DFT results

Compound, Space group, Case, Functional, Theoretical band gap [eV]
Cu2NiTi, "P21/m, No. 11", -0.5% (001) biaxial strain, GGA-PBEsol, 0.00